Simulation summary

Task: estimate the LDA result for V at infinite dilution in B2 YRh [Pm-3m].
Answer: vanadium heat of solution 1.31 eV, V dissolution enthalpy under solute-saturated conditions 1.56 eV, ΔV per V atom -10.1 Å^3 and V–vacancy binding energy 0.03 eV

Task: estimate the r2SCAN+rVV10 result for Rb2Pb2Te3 [Pnma].
Answer: atomic volume 39.9 Å³/atom

Q: What does r2SCAN give for Mn<sub>6</sub>FeSnN<sub>2</sub>(100) surface [Fm-3m]?
A: The adsorption energy of intact H<sub>2</sub> (r²SCAN) is -0.36 eV.

Task: estimate the r2SCAN result for MgAu<sub>5</sub> [P-62m].
Answer: atomic volume 17.4 Å³/atom

Q: What does r2SCAN give for Ni<sub>6</sub>GaSi [Fm-3m]?
A: The site magnetic moment (max.) is 0.26 Bohr magnetons, the μ<sub>0M</sub> is 0.17 T, the absolute value of the spin polarization at E<sub>F</sub> is 70 % and the energy change from FM to the most stable non-FM ordering is 10 meV per magnetic atom.

Q: What does r2SCAN give for M-gadolinium niobate(110) surface (remark: on (110), C next to Gd, H to O)?
A: The r2SCAN energy of CH<sub>4</sub> fragments coadsorbed on neighboring sites is 1.23 eV.

Task: estimate the HSE06 result for La<sub>2</sub>Al<sub>4</sub>O<sub>9</sub> [Pbam].
Answer: calculated direct band gap 5.37 eV, calculated fundamental gap including spin–orbit effects 5.32 eV, volumetric mass density 4.84 g cm⁻³ and formation energy ΔE<sub>cp</sub> relative to the most competing phases 102 meV atom⁻¹

Task: estimate the r2SCAN result for orthorhombic lithium magnesium nitride(011) surface.
Answer: valence band maximum below the vacuum level 3.31 eV